We ran DFT-LDA on Hf<sub>4</sub>Se<sub>4</sub>TeS<sub>3</sub> (space group P3m1) (remark: doubtful: it includes the strain energy of another functional's geometry) and found that its alloy formation enthalpy from the P3m1 parent compounds HfSeTe and HfSeS is 8.541 meV atom⁻¹.